r²SCAN+rVV10 predicts that Sb2TeS2 in R3m has a compression modulus of 37 GPa. r2SCAN gives monoclinic Dy4CrMn3BeB15 in Pm, monoclinic a compression modulus of 188 GPa. r2SCAN gives rhombohedral Ru3OsSi4 in R3, rhombohedral a compression modulus of 224 GPa. r2SCAN gives tetragonal CaIr2Si2 in I4/mmm, tetragonal a compression modulus of 152 GPa.